Calculated properties

formula & case & functional & mean lattice thermal conductivity in HSE06 at 300 K [W/(m K)] & lattice thermal conductivity in its worst direction at 300 K by the Boltzmann equation in HSE06 [W/(m K)] & ratio of the best direction's lattice thermal conductivity to the worst's at 300 K by the Boltzmann equation in HSE06 & mean width of the phonons, as a share of their frequency, at 300 K by the Boltzmann equation in HSE06 [%] & share of the lattice thermal conductivity that is tunnelling between modes at 300 K by the Boltzmann equation in HSE06 [%] \\
\hline
ilmenite zinc metastannate & temperature: 300 & Boltzmann equation in the hybrid HSE06 & 6.3 & 4.96 & 1.41 & 2.43 & 5.68 \\